Simulation summary

Ba2Ta15O32 (R-3, no. 148) by MACE-MPA-0 (machine-learned potential) → bulk modulus 134 GPa
Nb4N5 (I4/m), P substituting for N (4-fold site), 5% P by r²SCAN+SOC → density of states within about 0.4 eV of the Fermi level 0.264 states/eV per atom